DFT results

* amorphous InGaZnO4 of low density (5.24 g/cm³), Ga atom (with a share of the trapped electrons; neighbours O at 1.86, 1.87 and 1.91 Å; nearest metal In at 2.64 Å; 2.85 Å from the defect) at interstitial H (charge -1; as a hydroxyl; nearest metals Zn at 2.7 Å, In at 2.8 Å, Ga at 2.8 Å, In at 3.0 Å and Zn at 3.1 Å): r²SCAN (remark: a learned potential made the glass; metals trap two of the electrons, and in HSE06 such forms are almost never as stable as charge +1; includes a lasting rearrangement of the glass) sphere-projected s population difference for the same atom (defective minus defect-free) 0.09